Task: estimate the r²SCAN result for Ca3IrO6 in P21/c.
Answer: elastic stiffness C11 202 GPa, elastic stiffness C12 110 GPa, elastic stiffness C13 75.0 GPa, elastic stiffness C22 234 GPa, elastic stiffness C23 74.0 GPa and elastic stiffness C33 219 GPa